First-principles data

HSE12s predicts that Sc2SSe2 [Immm] has a calculated max. energy gap near EF of 1.305 eV and a calculated energy of the lowest unoccupied state relative to the highest occupied state of 1.305 eV.
GGA-PBEsol predicts that MoCrP₄ [Cm] has a ΔEf of -0.6 eV per atom.
GGA-PBEsol gives CrB₂ [R3̄m] an electronic DOS in a window of about ±0.2 eV centered on the Fermi energy of 0.405 states/eV per atom.
LDA+U+SOC gives Mn₂NiO₈ [P3̄] a net magnetic moment μ of 0.2 μB per atom.
TPSSh predicts that BeCdSeTe [P3m1] has a calculated energy gap of 2.1 eV.
r2SCAN meta-GGA gives ZnGa₂Te₄ [I4̄2m] a ΔEf of -0.5 eV per atom.
SevenNet-0+D3(BJ) (machine-learned potential) predicts that a NaInSi₂O₆(001) slab [C2/c] (7.7 Å film) has a surface energy of 1.4 J m⁻².
HISS predicts that a (101)-oriented slab of SrRuGa (about 8 Å thick (on the ordered crystal's own axes), with Ge for the outermost Ga) (remark: doubtful: this k-mesh is coarse for a metal) has a work function of 3.6 eV.
HSE06 hybrid DFT gives Hf₂ScNb₅C₈ [Cmmm] (far pair) (remark: doubtful: it includes the strain energy of another functional's geometry) a binding energy Eb of the defect pair (negative for attraction) of 0.095 eV.
GGA-PBEsol predicts that an As dopant on a Te site (As_{Te}) in CaLaCuSe₂Te [Cmcm] (1 in 6) has an energy of substitution of 1.2 eV.
rMS-RPBEl predicts that P substituting for O (site 2 of 3) in BaSn2O3 [Pca21] (1 in 12) has a calculated max. energy gap near EF of 0.939 eV and a calculated energy of the lowest unoccupied state relative to the highest occupied state of 0.000 eV.
r2SCAN meta-GGA gives Bi substituting for Fe in Co2FeSi [Fm-3m] (25% Bi) an electronic DOS in a window of about ±0.4 eV centered on the Fermi energy of 0.388 states/eV per atom, a spin polarisation in the vicinity of the Fermi level of -25.03 %, a net spin magnetization integrated over the cell of 20.76 Bohr magnetons and a largest local spin magnetic moment μ_spin of 3.144 Bohr magnetons.